{"formula": "Ca6 O8 Ti1", "sg": "Fm-3m", "xc": "r²SCAN shifted to the HSE06 gap", "long-wavelength refractive index": 1.86, "electronic contribution to the dielectric constant": 3.45, "n at 589 nm": 1.89, "reciprocal dispersive power": 34, "direct absorption onset at α = 1 μm⁻¹ [eV]": 5.21, "calculated offset of the absorption onset above the band gap [eV]": 0.01}